As6SSe4Te4, sheet, on the lattice of Sb6SSe4Te4 / PBEsol0 (remark: doubtful: a control may not isolate what it is meant to, or may not be quite as described) / theoretical electronic band gap 2.00 eV
Ti3CrMo2N6 [No. 174], +0.75% biaxial strain parallel to (0001) / DFT-PBEsol / net spin moment 0.04 μB/atom